## Lu2TaNbO8 (P-1), 2 + 2 superlattice
PBEsol results
remark: doubtful
conduction-band effective mass: 1.91 m_0